Computed values

| Crystal | Space group | Case | Method | Remark | Result |
|---|---|---|---|---|---|
| Ag<sub>2</sub>SiTe<sub>3</sub> | Cc | - | DFT-HSE06 | - | computed band gap 1.05 eV |
| TaMo<sub>3</sub>Ge<sub>4</sub>Si<sub>4</sub> | Pm | neutral C at an interstitial site, 24-atom host supercell, chemical potentials taken from the elemental phases | DFT-HSE06 | doubtful: it includes the strain energy of another functional's geometry | formation energy 2.67 eV |
| Sn<sub>2</sub>PtSe<sub>6</sub> | P-31m | isolated sheet, 2 ML | HSEsol | - | electron affinity 4.59 eV |
| Hf<sub>5</sub>Ge<sub>3</sub> | P6<sub>3</sub>/mcm | Ru-on-Hf substitution (15-fold site), 1/20 substitution | DFT-HSE06 | - | density of states within about 0.4 eV of the Fermi level 0.398 states/eV per atom |
| SbSeCl | - | I substituting for Se in a sheet, 1 in 10 | DFT-HSE06 | - | computed widest gap near the Fermi level 1.677 eV; computed gap between filled and empty levels 0.000 eV |
| Co<sub>2</sub>Cu<sub>4</sub>AgAl | Pmm2 | - | DFT-r2SCAN | - | density of states within about 0.4 eV of the Fermi level 0.405 states/eV per atom; largest spin moment on one atom 1.828 μB |
| Sc<sub>2</sub>InN<sub>3</sub> | Pmmn | - | DFT-HSE06 | doubtful: it includes the strain energy of another functional's geometry | formation energy -1.28 eV per atom |
| Bi<sub>2</sub>YInO<sub>6</sub> | Pc | - | MACE-MPA-0 (machine-learned potential) | - | shear modulus (Hill average) 39.45 GPa; Young's modulus (Hill average) 100.8 GPa; highest zone-centre vibration of the computed cell 526.5 cm⁻¹; energy of mixing from BiInO3 and BiYO3 in the Pna21 structure 8.183 meV/atom; Poisson's ratio (Hill average) 0.278; longitudinal speed of sound in a polycrystal 4.045 km/s |